First-principles data

1. In2AlNP2 in I-4m2: r²SCAN+SOC ΔE_f -0.30 eV atom⁻¹
2. CdBePH in #156: DFT-PBEsol ΔE_f 0.06 eV atom⁻¹
3. BaLaZn3In in #156: vdW-DF2 ΔE_f -0.43 eV atom⁻¹
4. HfTa3CN3 in Amm2: DFT-r2SCAN ΔE_f -1.18 eV atom⁻¹
5. NaAg3Br3I in #123: DFT-PBEsol ΔE_f -0.65 eV atom⁻¹
6. Ti3NbC2 in R-3m: N12 ΔE_f -0.64 eV atom⁻¹
7. K3HF2 in #164: MS0 ΔE_f -1.95 eV atom⁻¹
8. In6PAs2Sb3 in #156: DFT-r2SCAN ΔE_f -0.27 eV atom⁻¹
9. BaAg3Ga in I4mm: optB86b-vdW (remark: doubtful: it includes the strain energy of another functional's geometry) ΔE_f -0.25 eV atom⁻¹
10. Sc2GeS4 in #166: r²SCAN+D3(BJ) ΔE_f -0.97 eV atom⁻¹
11. Ba3Mg2CdO6 in #5: rSCAN (remark: doubtful: it includes the strain energy of another functional's geometry) ΔE_f -2.58 eV atom⁻¹
12. Mo8CuAg in #2: DFT (LDA) (remark: doubtful: it includes the strain energy of another functional's geometry) ΔE_f 0.31 eV atom⁻¹
13. CaZnGa in P63/mmc: DFT-r2SCAN ΔE_f -0.46 eV atom⁻¹
14. Cd2NH in #166: DFT (LDA) ΔE_f 0.47 eV atom⁻¹
15. FePt2 in Immm: DFT (LDA) (remark: doubtful: it includes the strain energy of another functional's geometry) ΔE_f -0.09 eV atom⁻¹
16. TaRuIrCo in #47: DFT-r2SCAN ΔE_f -0.36 eV atom⁻¹
17. Cu3AuI4 in #215: DFT-PBEsol ΔE_f -0.21 eV atom⁻¹
18. Zr3SSe5 in #156: optPBE-vdW ΔE_f -1.45 eV atom⁻¹
19. Mg2Zn2S3Te in #156: DFT-PBEsol ΔE_f -0.89 eV atom⁻¹
20. Zr2RhNiCu2Al2 in #115: DFT-r2SCAN ΔE_f -0.59 eV atom⁻¹
21. Pd2PtIn3 in P-3m1: DFT-r2SCAN ΔE_f -0.55 eV atom⁻¹
22. Ta3NbS8 in #166: rVV10 ΔE_f -1.14 eV atom⁻¹
23. In5N2P2As in R3m: DFT-PBEsol ΔE_f 0.05 eV atom⁻¹
24. Mg3HgO4 in P-43m: WC ΔE_f -2.12 eV atom⁻¹